Simulation summary

Mg3Nb2O8 in Cmce, conduction electrons by r2SCAN with spin–orbit coupling → S (600 K, doping 1e+18 cm⁻³) -774 μV/K, S (600 K, doping 1e+19 cm⁻³) -575 μV/K, S (600 K, doping 1e+20 cm⁻³) -378 μV/K, S (600 K, doping 1e+21 cm⁻³) -188 μV/K